Simulation summary

atomic B on the Al-terminated Al3Ti(110) surface, 1.4 B atoms/nm², most stable site by r²SCAN+rVV10 on rescaled rev-vdW-DF2 geometries (remark: the same calculation in rev-vdW-DF2 missed its lab check on pure metals) → ΔE_B = E(B*) + (3/2) E(H₂, gas) − E(*) − E(BH₃, gas) 0.37 eV
one He atom on free-standing monolayer h-BN with a triangular 16-atom hole (ten B and six N) whose 12 rim atoms are replaced by O, the relaxed defect's two sides differ, and one is called the upper by HSE06-D3(BJ) on r²SCAN+rVV10 geometries (remark: r2SCAN+rVV10 missed its lab check on the few such cases measured) → upper-side physisorption binding energy, negative if binding is favourable -0.004 eV
atomic N adsorbate on the W(100) slab, 1.2 × 10¹⁴ N atoms/cm², lowest-energy position by RPBE on rescaled rev-vdW-DF2 geometries (remark: the same calculation in rev-vdW-DF2 missed its lab check on pure metals) → ΔE_N = E(N*) + (3/2) E(H₂, gas) − E(*) − E(NH₃, gas) -0.82 eV
one N2 molecule on free-standing pristine graphene by rev-vdW-DF2 on r²SCAN+rVV10 geometries (remark: r2SCAN+rVV10 missed its lab check on the few such cases measured) → energy of the physisorbed state relative to the separated adsorbate and surface -0.117 eV
atomic Cl on the Al/Ru-terminated RuAl(110) surface, 1.3 Cl atoms/nm², most stable site by rev-vdW-DF2 (remark: this method missed its lab check on pure metals) → Cl adsorption energy relative to gas-phase HCl − ½ H₂, negative when exothermic -1.47 eV
atomic S on the Ru(10-11) surface, 1.5 S atoms/nm², most stable site by RPBE on rescaled rev-vdW-DF2 geometries (remark: the same calculation in rev-vdW-DF2 missed its lab check on pure metals) → reaction energy for H₂S(g) → S(ads) + H₂(g) (negative if exothermic) -2.55 eV
F adatom on the ferromagnetic Co(0001) surface, 2.1 × 10¹⁴ F atoms/cm², lowest-energy position by r²SCAN+rVV10 on rescaled rev-vdW-DF2 geometries (remark: the same calculation in rev-vdW-DF2 missed its lab check on pure metals) → F adsorption energy relative to gas-phase HF − ½ H₂, negative when exothermic -0.91 eV